BiI6InRb2 [Fm-3m, #225] was studied in LDA, where its formation energy equals -1.2 eV per atom.

Within r2SCAN, GaNbO4 (gallium niobate) [C2/m, #12] is found to have a formation energy of -2.6 eV per atom.